According to DFT (r2SCAN), a Zn atom (bonded to 4 O; to 5 O without the defect; 2.49 Å from the defect) at an O vacancy holding one H (charge +1; as H on metal; the missing O was bonded to 2 In and 2 Zn; nearest metals Zn at 1.9 Å, In at 2.0 Å, In at 2.4 Å, Zn at 2.5 Å and Zn at 3.8 Å) in amorphous InGaZnO4 (remark: not checked against measurements; a learned potential made the glass; without the cell's charged background, about 0.2 eV higher per unit of positive charge; with the core hole its sign may differ) has a Zn 1s binding energy shift in the initial-state approximation, relative to the Zn mean in the pristine film of 0.49 eV and a Zn 1s BE shift (initial state only, same atom, defective minus pristine) of 0.55 eV.